| formula | space group | functional | remark | alloy formation enthalpy from the Fd-3m parent compounds TiS2 and ZrS2 [meV/atom] |
|---|---|---|---|---|
| ZrTi3S8 | R-3m | DFT (r2SCAN) | doubtful: the cell and its end members may not have kept one structure | 10.57 |
| ZrTiS4 | Imma | PET-OMAD-S (machine-learned potential) | - | 14.05 |
| Zr3TiS8 | R-3m | DFT (r2SCAN) | doubtful: the cell and its end members may not have kept one structure | 10.59 |